{"compound": "La₂Li₂Si₃", "space_group": "Cmcm", "system": "r²SCAN geometry, a < c < b setting", "method": "r²SCAN", "resistivity–mean free path product for transport along a, constant-λ approximation [×10⁻¹⁶ Ω m²]": 68.6, "(ρ₀λ)_b, constant mean free path [×10⁻¹⁶ Ω m²]": 160, "resistivity–mean free path product for transport along c, constant-λ approximation [×10⁻¹⁶ Ω m²]": 65.5, "ρλ product (constant mean free path, from the direction-averaged conductivity) [×10⁻¹⁶ Ω m²]": 83.1}
{"compound": "solid Hf(C14H20NSi2)(NMe2) (C14H20NSi2 has SMILES C[Si](C)([N-][Si](C)(C)[c-]1cccc1)[c-]1cccc1)", "system": "molecular crystal, space group P21/c, 4 formula units per primitive cell, hypothetical packing copied from the Zr analogue", "method": "PBE0-D4//rev-vdW-DF2", "remark": "the same calculation in rev-vdW-DF2 missed its lab check on differences between like compounds", "static-lattice sublimation energy [kJ/mol]": 102.7, "sublimation enthalpy at 298 K from the static energy with a −2RT correction [kJ/mol]": 97.7, "ΔE_disp (D4 part of the static sublimation energy) [kJ/mol]": 114.6}
{"compound": "amorphous InGaZnO4 (cooled at 3 K/ps)", "system": "O atom (bonded to 3 In and 1 Ga at 1.89 to 2.30 Å), defect-free, quenched sample 5", "method": "LAK on r²SCAN geometries", "remark": "such values missed their lab check; a learned potential made the glass", "¹⁷O NMR quadrupolar coupling parameter C_Q [MHz]": -1.97}
{"compound": "Mg-Nb co-doped wurtzite GaN with 33.3% Mg and 16.7% Nb on the cation sites", "system": "σ = 0, Ga₂₄Mg₁₆Nb₈N₄₈ SQS (one configuration), homogeneous P reversal, wurtzite → h-BN-like → inverted wurtzite", "method": "LDA", "remark": "the same calculation in r2SCAN+rVV10 missed its lab check; real films switch at far lower fields", "forward intrinsic coercive field (maximum-slope estimate from the switching path) [MV/cm]": 10.2, "E_c (intrinsic, max. path slope, backward) [MV/cm]": 12.9}
{"compound": "4H-silicon carbide", "system": "oxygen–carbon complex (Oᵢ–Cᵢ), 4H polytype, charge +2, Cs symmetry, local vibrational mode: the 2nd highest of 6 found about its light atoms", "method": "RPBE at r²SCAN's lattice", "remark": "further local modes may be missing", "ω_harm [cm-1]": 1085}
{"compound": "polar Pca2₁ Hf₀.₅Zr₀.₅O₂ containing Mn on 3.12% of cation sites together with compensating O-site vacancies on 1.56% of O sites", "system": "zero external stress, one special quasi-random Zr₁₆Hf₁₅MnO₆₃ cell, domain-wall-free switching with interchange of the spacer and polar layers", "method": "HSE06 on r²SCAN+rVV10 geometries", "remark": "not checked against measurements; may be too low, as this method's own top may lie elsewhere; another path to the same state is lower", "energy barrier to polarisation reversal, ΔE_b [meV per formula unit]": 59.2}
{"compound": "RuH(PF₃)₃* dissociation to RuH(PF₃)₂* + PF₃* over the Ru/Si-terminated CsCl-type RuSi(110) slab", "method": "optB88-vdW//rev-vdW-DF2", "remark": "this method puts whole depositions too far uphill", "energy of reaction with all species adsorbed separately [eV]": -0.04}
{"compound": "gas-phase ion-pair formation e⁻ + Te(iPr) → Te⁻ + iPr⁺ + e⁻", "method": "CCSD(T)//ωB97X-D3(BJ)", "remark": "not checked against measurements; a structure keeps a stray imaginary mode", "thermochemical reaction threshold ΔE(0 K) [eV]": 7.60}
{"compound": "hydroxylated monoclinic ZrO2(-111), with 4.5 bridging OH per nm²", "system": "reaction Zr(NMe2)4 → Zr(NMe2)3* + NMe2* (with further changes of bonds; Zr(NMe2)4 = tetrakis(dimethylamido)zirconium), 1.33 nm² cell", "method": "optB88-vdW//r²SCAN+rVV10", "remark": "r2SCAN+rVV10 missed its lab check on barriers; a lower path may exist; includes a rearrangement of the surface", "E_TS − E_IS, with the adsorbed state as initial state (IS) [eV]": 1.39}
{"compound": "regular zinc-oxygen bond near the interface of amorphous HfO₂ on amorphous In₃GaZn₂O₈", "system": "0.9 Å into the amorphous HfO2 from interface 1, total charge 0, reaction: among the atoms of Zn-O + HF, a step that breaks O-H and Hf-O and forms Zn-O, O-Hf and O-H", "method": "r²SCAN", "remark": "one path at one site in one model; a more direct path may be much lower; more than one step, with one saddle converged; not checked against measurements", "E_TS relative to neutral site + HF(g) [eV]": 0.21}
{"compound": "non-crystalline SiO₂", "system": "one CO molecule, at the bottleneck of one simulation cell, within a ring of 9 Si and 9 O, centered 2.56 Å from the nearest atom of the unperturbed glass, shortest contact C···O 2.74 Å", "method": "PBE0-D3(BJ) on r²SCAN+rVV10 geometries", "remark": "not checked against measurements; a learned potential made the glass", "permeation barrier (highest point on the lowest-barrier path through the glass, relative to the free gas) [eV]": 0.00, "diffusion energy barrier ΔE_diff (top of the easiest pathway through the glass, with the lowest-energy site as zero) [eV]": 0.31}
{"compound": "O-deficient site (V_O) with 2 H added, close to the a-Al₂O₃/a-InGaZn₄O₇ interface", "system": "6.4 angstroms inside the InGaZn₄O₇ (amorphous) from interface 1", "method": "HSE", "remark": "one site in one model; this method missed its lab check", "isotropic In-115 hyperfine coupling constant of the atom with the largest spin density, charge state +1 [MHz]": 3831.3}
{"compound": "dissociation of PO₂I into PO₂ and I in the gas phase", "method": "CCSD(T)//ωB97X-D3(BJ)", "remark": "not checked against measurements", "bond dissociation energy at 0 K [eV]": 2.14}
{"compound": "Ta₅₀N₃₂O₁₈ (amorphous)", "system": "nonmagnetic calculation", "method": "r²SCAN", "remark": "not checked against measurements; a learned potential made the glass; rough, from one cell", "bulk modulus [GPa]": 230}
{"compound": "TS1 for Ga–O bond cleavage in Ga(OH)₂(H₂O)-OGa(OH)₂(H₂O) (Ga₂O₃ cluster model) by aqueous HF₂⁻", "system": "3 further explicit waters, etchant at 1 mol/L, a path on which the metal first binds the new group; at this point: Ga-F forms and H transfer", "method": "B3LYP-D4/C-PCM", "Ga–O distance to the leaving group [Å]": 1.906, "magnitude of the imaginary frequency ν‡ [cm-1]": 50, "gallium–fluorine separation along the forming bond [Å]": 2.729, "angle between the forming bond and the leaving-group bond [degrees]": 83}
{"compound": "a-SiN:H with 20 at.% H (Si₄₄N₆₂H₂₆ model)", "system": "one NO molecule, site of lowest insertion energy in one supercell, nearest atom of the unperturbed glass 2.05 Å from its center, tightest contact N–H 2.15 Å", "method": "rev-vdW-DF2 on r²SCAN+rVV10 geometries", "remark": "not checked against measurements; the glass is a bond-switching model; the search can miss sites where the gas takes an electron or reacts", "gas insertion energy E_ins (w.r.t. the free gas, negative for binding) [eV]": 0.01}